formula & system & method & remark & result \\
\hline
interstitial C at the coincidence interface of RuAl(110) with Si-terminated 3C-SiC(111) & one solute atom per 1.64 nm², matched at 13:20 surface cells, rotated by 16.1°, SiC strained by 0.8% and -1.3% & r2SCAN & not checked against measurements; an idealized interface, with no sites tried inside the SiC; the host has moments that may be an artifact & segregation energy from an interstitial site in bulk RuAl (negative if bound) (most stable site) -0.17 eV \\
Sr-doped polar orthorhombic HfO$_2$ (Pca2₁) with Sr on 6.25% of cation sites, compensating vacancies on 3.12% of O sites, and the dopants filling adjacent cation planes normal to b in turn & no external stress, supercell composition Hf$_{30}$Sr$_2$O$_{62}$ & HSE06 & not checked against measurements & lattice constant a 5.278 Å; lattice constant b 5.043 Å; lattice constant c 5.111 Å \\